Computed values

| Formula | Space group | Case | Theory | Remark | Result |
|---|---|---|---|---|---|
| InP (indium phosphide) | P63mc | inclusion of four cubically stacked layers on (0001), two-interface total | LDA on r2SCAN geometries | not checked against measurements | planar fault energy -49.5 mJ/m² |
| SiC (silicon carbide) | P63mc | extrinsic stacking fault on (0001) | r2SCAN | not checked against measurements | planar fault energy -56.9 mJ/m²; unrelaxed fault energy -54.2 mJ/m² |
| GaAs (gallium arsenide) | F-43m | intrinsic stacking fault on (111), 2% in-plane biaxial tension (strain) | r2SCAN | not checked against measurements | planar fault energy 67.3 mJ/m² |